First-principles data

- α-quartz SiO2 [P3221], Mg on Si's site next to P on Si's site, net spin 0 μB at charge +1 and 1 μB at charge 0, in a metastable form at charge 0: HISS + one-dimensional multiphonon theory with HSE06 coupling (remark: it has rearranged away from the named sites; a lower electronic state was found; one vibration describes it poorly; from an extrapolated curve; other routes probably dominate; such values missed their lab check badly, and real capture can be far faster) electron trapping cross-section at 300 K, direct multiphonon mechanism, trap charge +1 before capture 6.7e-15 cm²
- rearranged form of amorphous HfO2 with F, then modified (O replaced by 2 F: 5.0 per nm²), recoil ejection of HfF5 from the surface, kick along the outward normal to the group HfF5 as a whole with ligands that it shared with its neighbours, which has 2 Hf-F and 4 F-Hf bonds to the surface and whose Hf lies 1.82 Å below the highest atom, 1.19 nm² cell at 0 K, one trajectory after a recoil of 7.741 eV, the departing fragment being the kicked atoms with any ligands that hung on them, less any that have broken away: r²SCAN molecular dynamics (remark: may be off, as the trajectory didn't conserve energy well; a learned potential made the glass) normal-component kinetic energy of the leaving fragment at 23.04 fs 5.62 eV, normal-component kinetic energy of the leaving fragment at 53.04 fs 3.16 eV, normal-component kinetic energy of the leaving fragment at 89.04 fs 2.08 eV, normal-component kinetic energy of the leaving fragment at 140.04 fs 1.01 eV, normal-component kinetic energy of the leaving fragment at 212.04 fs 0.46 eV, normal-component kinetic energy of the leaving fragment at 314.03 fs 0.32 eV